Computed values

## Ga1 O6 Sr2 Ta1 [I4/m, #87]
G₀W₀@r²SCAN results
computed minimum direct gap minus fundamental gap from G0W0, excluding exciton binding: 0.00 eV

## Al1 Se3 Y1 [P2<sub>1</sub>/c, #14]
G₀W₀@r²SCAN results
computed minimum direct gap minus fundamental gap from G0W0, excluding exciton binding: 0.07 eV

## ilmenite CdSnO<sub>3</sub> [R-3, #148]
G₀W₀@r²SCAN results
computed minimum direct gap minus fundamental gap from G0W0, excluding exciton binding: 0.12 eV

## Al4 O11 Y4 [P1, #1]
G₀W₀@r²SCAN results
computed minimum direct gap minus fundamental gap from G0W0, excluding exciton binding: 0.21 eV

## Ag1 Ga1 Mg2 Te4 [I-42m, #121]
G₀W₀@r²SCAN results
computed minimum direct gap minus fundamental gap from G0W0, excluding exciton binding: 0.00 eV

## MgTiN2 [R-3m]
G₀W₀@r²SCAN results
computed minimum direct gap minus fundamental gap from G0W0, excluding exciton binding: 1.18 eV

## Ca2 Hf3 O8 [C2/m, #12]
G₀W₀@r²SCAN results
computed minimum direct gap minus fundamental gap from G0W0, excluding exciton binding: 0.15 eV

## BaSeO3 [P21/m]
G₀W₀@r²SCAN results
computed minimum direct gap minus fundamental gap from G0W0, excluding exciton binding: 0.00 eV

## Bi2 O6 Te1 [Cmce, #64]
G₀W₀@r²SCAN results
computed minimum direct gap minus fundamental gap from G0W0, excluding exciton binding: 0.03 eV

## Mg1 O3 Zr1 [R3c, #161]
G₀W₀@r²SCAN results
computed minimum direct gap minus fundamental gap from G0W0, excluding exciton binding: 0.01 eV

## Cd2 Cl6 Sr1 [P-31m, #162]
G₀W₀@r²SCAN results
computed minimum direct gap minus fundamental gap from G0W0, excluding exciton binding: 0.28 eV

## Sr2La2O5 [Cmce]
G₀W₀@r²SCAN results
computed minimum direct gap minus fundamental gap from G0W0, excluding exciton binding: 0.00 eV

## wolframite-type InNbO<sub>4</sub>
G₀W₀@r²SCAN results
computed minimum direct gap minus fundamental gap from G0W0, excluding exciton binding: 0.12 eV

## B2 Ba1 O7 Sb2 [R32, #155]
G₀W₀@r²SCAN results
computed minimum direct gap minus fundamental gap from G0W0, excluding exciton binding: 0.56 eV

## Dy1 F7 Hf1 [P2<sub>1</sub>, #4]
G₀W₀@r²SCAN results
remark: 4f levels left out
computed minimum direct gap minus fundamental gap from G0W0, excluding exciton binding: 0.04 eV

## O6 Sn1 Ti2 [P4<sub>2</sub>/mnm, #136]
G₀W₀@r²SCAN results
computed minimum direct gap minus fundamental gap from G0W0, excluding exciton binding: 0.00 eV

## Ba2 Mg1 O3 [Immm, #71]
G₀W₀@r²SCAN results
computed minimum direct gap minus fundamental gap from G0W0, excluding exciton binding: 0.22 eV

## O8 Sn1 Ti3 [Immm, #71]
G₀W₀@r²SCAN results
computed minimum direct gap minus fundamental gap from G0W0, excluding exciton binding: 0.00 eV

## Ba3Sr4O7 [R-3m]
G₀W₀@r²SCAN results
computed minimum direct gap minus fundamental gap from G0W0, excluding exciton binding: 0.00 eV

## LuYO2(O2) [Cm]
G₀W₀@r²SCAN results
computed minimum direct gap minus fundamental gap from G0W0, excluding exciton binding: 0.16 eV

## Cd3ZnSe4 [P-43m]
G₀W₀@r²SCAN results
computed minimum direct gap minus fundamental gap from G0W0, excluding exciton binding: 0.00 eV

## Cl2 F1 N1 Nd2 [Ibam, #72]
G₀W₀@r²SCAN results
remark: 4f levels left out
computed minimum direct gap minus fundamental gap from G0W0, excluding exciton binding: 0.12 eV

## Ag2 Ga1 In1 Te4 [I-4, #82]
G₀W₀@r²SCAN results
computed minimum direct gap minus fundamental gap from G0W0, excluding exciton binding: 0.00 eV

## O7 Se1 Te2 [Pmn2<sub>1</sub>, #31]
G₀W₀@r²SCAN results
computed minimum direct gap minus fundamental gap from G0W0, excluding exciton binding: 0.10 eV

## orthorhombic SiAs2 [Pbam]
G₀W₀@r²SCAN results
computed minimum direct gap minus fundamental gap from G0W0, excluding exciton binding: 0.12 eV